When the reaction Co(acac)3* → Co(acac)2* + acac* on Si-terminated CoSi2(111) precovered with 4.0 Si per nm² (1.49 nm² cell, acac: acetylacetonate) is calculated with r²SCAN+rVV10//rev-vdW-DF2 (remark: the same calculation in rev-vdW-DF2 missed its lab check on clean surfaces' barriers; the surface itself rearranges; DFT didn't follow the whole path), the Ea,rev (from separately adsorbed products) is 1.73 eV.
When boron monoarsenide in F-43m (uniaxial strain εzz, z ⊥ (111), εxx = εyy = εxy = 0) is calculated with r2SCAN, the true stress σ at a tensile strain of 1.2% is 4.04 GPa, the true stress σ at a tensile strain of 3% is 9.57 GPa, the true stress σ at a tensile strain of 6% is 17.3 GPa, the true stress σ at a tensile strain of 9% is 23.2 GPa, the true stress σ at a tensile strain of 12% is 26.9 GPa and the true stress σ at a tensile strain of 15% is 27.8 GPa.
When a shorted capacitor of polar (Pca21) Hf0.5Zr0.5O2 (001) between Ti-ended TiN(111) electrodes (8 cation planes thick, ordered alloy, rock-salt TiN strained to fit the film, abrupt single-domain model, polarization counted from cubic fluorite, with W in place of all the outermost cations and 1 O added for each outermost cation at its top interface) is calculated with PBEsol on r²SCAN+rVV10 geometries (remark: not checked against measurements; sensitive to spin), the interface-averaged electron Schottky barrier in the up-polarized state minus that in the down-polarized state is 0.36 eV.
When a Si dangling bond (backed by three C) with Al in place of the Si near the interface of SiO2 on the polar faces of 4H-SiC (0.8 Å into the 4H-SiC from interface 1, the Si face, (0001), of 4H-SiC against SiO2) is calculated with TASK (remark: one site in one model; shallow levels aren't counted), the stable charge state q for all Fermi levels in the 4H-SiC gap is 0.00 e.
We ran HSE06 on r²SCAN geometries on a Zn atom (bonded to 4 O; 2.67 Å from the defect) at interstitial H (charge -1; as a hydroxyl; nearest metals In at 2.5 Å, In at 2.6 Å, Zn at 2.6 Å, Zn at 2.7 Å and Zn at 2.7 Å) in amorphous oxide with a metal composition of In:Ga:Zn = 3:1:2 (remark: such values missed their lab check; a learned potential made the glass; metals trap two of the electrons, and in HSE06 such forms are almost never as stable as charge +1; includes a lasting rearrangement of the glass) and found that its C_Q(⁶⁷Zn) is -22.3 MHz.
We ran harmonic transition-state theory on optB88-vdW//rev-vdW-DF2 on the reaction Ru(chd)(CO)3* → Ru(cyclo[CH2CHCHCHCHCH])(CO)3* + H* on Ru(10-15) precovered with 5.9 O per nm² (1.69 nm² cell, chd: 1,3-cyclohexadiene) (remark: the same calculation in rev-vdW-DF2 missed its lab check on clean surfaces' barriers; the layer rearranges into a higher form than its reference, and a lower one may exist; the search may have missed a lower arrangement of the layer; may be too fast, as any rise to the separated fragments isn't counted) and found that its log10 γ (reaction probability per gas-phase collision with the surface, no blocking by the layer, 300 °C) is 0.0.
When an ordered monolayer of the carboxylic acid C13H23F3O2 (R-COOH → RCOO* + ½ H2, R = 12,12,12-trifluorododecyl) on clean RuAl(110) surface (packing density 3.19 molecules/nm², 2 per supercell) is calculated with r²SCAN+rVV10 on rev-vdW-DF2 geometries (remark: this kind of calculation missed its lab check; r2SCAN+rVV10's magnetism here may be an artefact; such changes were mostly too negative), the coating-induced work function change is -0.45 eV.
When anatase-phase TiO₂ with 1 Dy substituted for Ti and 1 H inserted interstitially in a cell of 16 formula units (stress-free Pm cell, most stable ordering found, in the frame of the ideal anatase cell with a ≤ b) is calculated with PBEsol (remark: the same calculation in r2SCAN+rVV10 missed its lab check; functionals disagree on whether it's polar), the soft-mode frequency ωs in the a direction is 235 cm⁻¹, the soft-mode frequency along the b axis is 227 cm⁻¹, the soft-mode frequency along the c axis is 269 cm⁻¹, the a-axis soft-mode contribution normalized to the a-axis ionic dielectric constant is 0.50, the fraction of the b-axis ionic permittivity due to the soft mode is 0.11 and the relative weight of the soft mode in the phonon part of the permittivity (E ∥ c) is 0.14.
When a Ga atom (bonded to 4 O at 1.83 to 1.88 Å) in amorphous oxide with a metal composition of In:Ga:Zn = 3:2:1 (non-defective cell, melt-quench realization 5) is calculated with HSE06 on r²SCAN geometries (remark: such values missed their lab check; a learned potential made the glass), the ⁷¹Ga quadrupolar coupling constant C_Q is 13.0 MHz.
When B–O bond cleavage in BF₂-OSi(OH)₃ (a borosilicate glass cluster model) by H₃PO₄ in aqueous solution (microsolvated by 3 extra waters, 1 mol/L etchant, associative route) is calculated with ωB97M-V/SMD//B3LYP-D4 (remark: this method missed its lab check), the free energy ΔG of the reaction intermediate referenced to infinitely separated reactants (adduct, 25 °C) is -32.9 kJ mol⁻¹.
When interstitial H near the interface of amorphous SiO2 on monolayer MoS2 (0.4 Å into the monolayer MoS2 from interface 2, bonded to 1 O at charge +1, bonded to 1 S at charge -1) is calculated with HSE06+D3(BJ) (remark: one site in one model), the total spin magnetization in charge state +1 is 0.00 μB, the distance from the H atom to its nearest bonded neighbor, O, in the +1 charge state is 0.992 Å and the IAO atomic charge of H for the defect in charge state +1 is 0.41 e.
We ran r²SCAN+rVV10//rev-vdW-DF2 on Rh(CH₂CHCH₂)(CO)₂* → Rh(CO)₂* + CH₂CHCH₂* on NH/Rh(111) (NH precoverage = 6.0 nm⁻²) (lateral cell area: 1.01 nm²) (remark: the same calculation in rev-vdW-DF2 missed its lab check on clean surfaces' barriers; the barrier may be too high, as the path starts above the reactants' lowest state; the layer rearranges into a higher form than its reference, and a lower one may exist; DFT didn't follow the whole path; the slab's lower magnetic state isn't used) and found that its transition-state level on the energy profile, with the gas-phase reactant as zero is -1.62 eV and its transition-state destabilization relative to the clean surface, both energies referenced to the gas (positive = less stable) is 1.66 eV.